Pb₅Sn₅S₆Te₄ (Cm, #8), +2.4% biaxial strain in the (100) plane, other dimensions held by DFT-PBEsol → strain energy 10.01 meV/atom, average in-plane normal stress (+ tensile, − compressive) 2.252 GPa